Calculated properties

When an interstitial N2 molecule in amorphous In-Ga-Zn oxide (In:Ga:Zn = 10:1:1) (mean over sites beside voids) is calculated with DD-PBE0 (remark: a learned potential made the glass; not checked against measurements; a lower hop is often missed; one hop doesn't show how mobile it is), the lowest single-hop migration barrier of N$_{2}$ in charge state 0 is 1.31 eV.
When the reaction As(CH3)3(g) → As(CH3)2* + CH3* (dissociative adsorption; As(CH3)2 goes to the P atom and CH3 to the In atom) at two bonded surface atoms (bare In and bare P) on clean InP(110) (1.47 nm² cell) is calculated with transition-state theory on RPBE//r2SCAN+rVV10 (remark: r2SCAN+rVV10 missed its lab check on barriers; a higher saddle may lie on the way; a lower path may exist), the log10 reaction rate (s⁻¹ per free site, from the gas, 1 Torr, 400 °C) is -15.5, the log10 reaction rate (s⁻¹ per free site, from the gas, 1 Torr, 550 °C) is -12.3, the log10 reaction rate (s⁻¹ per free site, from the gas, 1 Torr, 700 °C) is -10.0 and the log10 of the first-order rate constant in s⁻¹ for barrier crossing from the adsorbed state at 400 °C is -5.1.